crystal & symmetry & system & method & result \\
\hline
Mo3ReS8 & P-6m2 & -3.6% biaxial strain in the (0001) plane & rev-vdW-DF2 & calculated band gap 0.0 eV \\
trigonal InAl$_{2}$P$_{3}$ & P3m1, no. 156 & lattice parameters set to InAl$_{2}$As$_{3}$ values & DFT (LDA) & shear modulus (Hill average) 39.58 GPa; Young's modulus (Hill average) 93.95 GPa; elastic constant C11 107.9 GPa; elastic constant C12 24.13 GPa; elastic constant C13 17.21 GPa \\